Computed values

Formula & Space group & System & Method & Remark & Result \\
\hline
ordered Ge0.25Si0.75 & P-4m2 & Cu in an interstitial position (Cu(i)) & r²SCAN & - & Eb of one added Cu atom -1.72 eV; relaxation volume of one Cu interstitial 5.0 Å³; net spin moment change of the simulation cell after inserting one copper atom 0.00 μB \\
Hg4CaCs7Ge4Te16 & P1 & - & HSEsol & - & total magnetic moment per atom 0.0 μB/atom \\
Y2GaTe & P63/mmc & - & PBEsol & - & shear modulus of elasticity 29 GPa; E-modulus 75 GPa \\
BaGaBO3F2 & P63/m & - & r²SCAN & - & B0 78 GPa \\
Th2Mo2C3 & C2/m & - & r²SCAN & - & ρ_calc 10.29 g/cm3; energy above the convex hull of competing phases -68 meV atom⁻¹; cohesive energy Ec 6.95 eV per atom; N(EF) 0.32 per eV per atom \\
Zn5Pd5La2 & Pmmm & - & r²SCAN & - & cell volume per atom 18 Å³ per atom \\
Rh4MnGe2 & R-3m & - & r²SCAN & - & shear modulus of elasticity 81 GPa; E-modulus 214 GPa \\
WN2 & P6422 & - & HSE06 & - & computed smallest valence-to-conduction band separation at the same k-point 1.80 eV \\
Sn2Cu2Sr & C2/m & (310) facet & r²SCAN & - & work function 3.6 eV \\
Tm3N2 & P-3m1 & - & r2SCAN+rVV10 & - & shear modulus of elasticity 66 GPa; E-modulus 167 GPa \\
NbCoO4 & C2/m & - & HSE06 & - & computed smallest valence-to-conduction band separation at the same k-point 3.36 eV \\
ThSbSe & P4/nmm & (101) facet & r²SCAN & - & surface energy σ 0.7 J m⁻² \\
rock-salt MnN & Fm-3m & (100) surface & r²SCAN & on (100), O next to Mn, H to N & r2SCAN dissociative adsorption energy of H2O (adjacent fragments) -0.01 eV \\
Cr3Ta2Si & P63/mmc & (11-23) facet, ISPIN = 1 & r2SCAN+rVV10 & - & surface energy σ 3.8 J m⁻² \\
Al3Hf2Li & R-3m & - & r²SCAN & - & ρ_calc 7.22 g/cm3; energy above the convex hull of competing phases 52 meV atom⁻¹; cohesive energy Ec 4.54 eV per atom; N(EF) 0.34 per eV per atom \\
NbIr2Ti6Sr7O24 & P1 & - & r²SCAN & - & B0 164 GPa \\